First-principles data

Within r2SCAN, HfTiCuZn (F$\bar{4}$3m) is found to have a formation energy from the elements of -0.15 eV per atom. Ba$_3$(BO$_3$)Br$_3$ (P$\bar{1}$) was studied in r2SCAN+rVV10, where its formation energy from the elements equals -2.87 eV per atom. Na$_3$Cr$_3$MoO$_8$ (C2/m) was studied in r2SCAN+U, where its formation energy from the elements equals -2.18 eV per atom. NaTl$_3$Mn$_2$Cl$_9$ (P$\bar{3}$m1) was studied in r2SCAN+U+rVV10, where its formation energy from the elements equals -1.42 eV per atom.